AgAu3Sn2 (space group Cmcm, no. 63)
functional: PET-MAD-S 1.6 (machine-learned potential)
formation enthalpy: -0.03 eV atom⁻¹